trigonal indium aluminum nitride (In<sub>5</sub>AlN<sub>6</sub>) [#157] by DFT-r2SCAN → orientationally averaged effective hole mass (harmonic average) 0.212 m_0
cubic Pt-In-Al compound PtInAl [#216] by DFT-r2SCAN → mean density of states in a window of roughly ±0.2 eV centred on E<sub>F</sub> 0.365 states/eV per atom, average v<sub>F</sub> 11.33 10⁵ m/s